r2SCAN + harmonic transition-state theory predicts that hydrogen diffusing interstitially in Ti3SiC2 (titanium silicocarbide) in P63/mmc, #194 (tunneling neglected, direction not specified) (remark: not checked against measurements) has a ratio of the diffusion coefficient of deuterium to that of hydrogen at 100 °C of 0.74, a ratio of the diffusion coefficient of deuterium to that of hydrogen at 400 °C of 0.72 and a ratio of the diffusion coefficient of deuterium to that of hydrogen at 800 °C of 0.72.